First-principles data

aminated monoclinic HfO2(001), with 3.8 bridging NH2 and 3.8 bridging OH per nm², surface Hf atom (bonded to 5 O and N, and to Cl of the adsorbate; 1.2 Å below the adsorbate-free surface's top heavy atom) beside intact adsorbed BCl3, coverage 0.95 per nm²; HSE06 ΔSCF on r2SCAN+rVV10 geometries (remark: its lab check passed, but had no case like this; the surface is metastable, as it has a lower form; less sure for a transition metal in a compound); Hf 4f7/2 binding energy shift relative to the substrate peak: 0.29 eV